Calculated properties

formula	space group	system	method	remark	result
α-CsReO4	I41/amd	(001) surface, 7.3 Å film	r2SCAN meta-GGA	-	EA 2.9 eV
Ca₂Rh₆B	#225	Rh_Ca× defect, 36-atom cell, chemical potentials of the pure elements	HSE06 hybrid DFT	doubtful: it includes the strain energy of another functional's geometry	defect formation enthalpy ΔHf 1.7 eV
Ti4CoPd	P4/mmm	neutral Co vacancy, 24-atom cell	r2SCAN meta-GGA	-	average DOS within approximately ±0.4 eV of the Fermi level 0.812 states/eV per atom; degree of spin polarisation around EF 2.65 %; total spin magnetic moment of the cell 0.952 μB; maximum local spin moment 1.321 μB
ZrTi₂Pt₃Si₃(112̄0)	#156	8.4 Å slab	SevenNet-0 (machine-learned potential)	-	surface energy 1.4 J/m²
La2SeF2Cl2	R-3m	neutral Se interstitial, 28-atom cell	MVS	-	calculated widest band gap in the vicinity of the Fermi level 2.186 eV; calculated HOMO-LUMO energy gap ΔEHL 2.186 eV
Sr₂CdTeO₆(010)	#12	5.7 Å slab	mBEEF	-	EA 4.5 eV
Pb₄Sn₂S₂TeSe₃	#38	-	HSE06 hybrid DFT	doubtful: the cell and its end members may not have kept one structure	Pb₂SnSSe₂–Pb₂SnSTe₂ mixing energy (I4/mmm endmembers as reference) 7.708 meV per atom
ZnGa₄Al₅	#10	-	PET-OMat-S (machine-learned potential)	-	bulk elastic modulus 52 GPa
CaAl₂Te₄	#125	-	PET-OMat-S (machine-learned potential)	-	bulk elastic modulus 25 GPa
ScTiNi₂	#123	-	r2SCAN meta-GGA	-	lattice constant a 3.025 Å; unit-cell parameter c 6.369 Å; theoretical density 5.988 g/cm³; mean nearest-neighbour distance 2.601 Å; minimum interatomic distance 2.527 Å
SrRuIrGa₂(100)	#119	10.6 Å slab	HSE03	-	average DOS within approximately ±0.2 eV of the Fermi level 0.478 states/eV per atom
CrMnFeGa	F-43m	neutral H interstitial, 32-atom cell, from the pure elements	r2SCAN meta-GGA	doubtful: a missing or small moment may come from starting with too little spin, or none	defect formation enthalpy ΔHf 0.9 eV
Sc2HfIn	P4/mmm	(110) surface, 4.6 Å film	DFT (PBEsol)	-	work function Φ 3.8 eV
BaFe₂Ga₅	#12	-	DFT (PBEsol)	-	volume per atom 18 Å3/atom
Ti2NbC	C2/m	-	DFT (PBEsol)	-	volume per atom 14 Å3/atom
Ca₂Pd₃Sb(101̄0)	#194	9.7 Å slab	TASK	-	work function Φ 2.4 eV
MgHg3ZnTe5	R3m	(11-20) surface, 4.5 Å film	r2SCAN meta-GGA	-	calculated E_gap 2.0 eV
Sr3Mg4Y	P4/mmm	-	DFT (PBEsol)	-	average DOS within approximately ±0.4 eV of the Fermi level 0.911 states/eV per atom
ZrCo₂P₂(100)	#139	5.5 Å slab	DFT-LDA	-	work function Φ 4.5 eV
Ga₃Al₂As₅(100)	#119	8.0 Å slab	TM	-	EA 4.1 eV
Cu₂Pd₈Pt	#12	-	r2SCAN meta-GGA	-	calculated E_gap 0.0 eV
BaCaSnSb₂	#5	-	DFT-LDA	doubtful: it includes the strain energy of another functional's geometry	Ba₂SnSb₂–Ca₂SnSb₂ mixing energy (Immm endmembers as reference) 37.74 meV per atom
Cd2HgZnS4	P1	neutral S vacancy (next to 3 Cd and 1 Zn), 32-atom cell, from the pure elements	r2SCAN meta-GGA	-	defect formation enthalpy ΔHf 2.7 eV
Ge₈SSe₇	#6	Br_Se defect (site 3 of 5), site fraction 1/14	HSE06 hybrid DFT	doubtful: it includes the strain energy of another functional's geometry	substitution energy E_sub 0.9 eV